- monolayer of MoS2 with S replaced by O at 2.9 per nm², recoil ejection of MoO2 from the surface, one trajectory at a recoil energy of 19.18 eV, collective outward-normal kick to MoO2 including bridging ligands, 4 Mo-S and 4 O-Mo surface bonds, Mo 1.66 Å below the highest atom, 1.40 nm² cell, 0 K: r2SCAN molecular dynamics rise of the MoO2 (at 122.3 fs) 3.51 Å, rise of the MoO2 (at 154.09 fs) 4.01 Å, rise of the MoO2 (at 190.76 fs) 4.51 Å, rise of the MoO2 (at 241.93 fs) 5.00 Å, rise of the MoO2 (at 298.08 fs) 5.51 Å, rise of the MoO2 (at 354.88 fs) 6.00 Å